DFT results

Formula & Method & Remark & Nb–C distance in the transition state, breaking bond [angstrom] & Magnitude of the imaginary frequency at the transition state in the rigid-slab approximation [cm^-1] & net QTAIM charge on the adsorbate in the transition state [e] & E$_{ZPE}$(TS) − E$_{ZPE}$(IS) [eV] \\
\hline
Nb(cyclo[CCHCHCHCH])* → Nb* + cyclo[CCHCHCHCH]* on Si-terminated NbSi$_{2}$(10$\bar{1}$2) & rev-vdW-DF2 & the surface itself rearranges; a much lower path may exist; DFT didn't follow the whole path; the saddle is mainly another motion than the bond's breaking & 3.70 & 73 & -0.48 & -0.07 \\